DFT results

YTaO4 (I-4m2), (100) surface, 8.0 Å film
functional: DFT-PBEsol
remark: doubtful: it includes the strain energy of another functional's geometry
γ_surf: 0.71 J/m^2

CoNiGeSi (No. 25), (110) slab, 4.4 Å thick film
functional: DFT-PBEsol
remark: doubtful: the cells may differ in a second way, such as a distortion that only some of them made, so their differences needn't come from the stated change
γ_surf: 1.29 J/m^2